r2SCAN+rVV10 run on vanadium dioxyfluoride (VO₂F) [Pcca, no. 54], (012) face finished: surface energy = 0.25 J/m²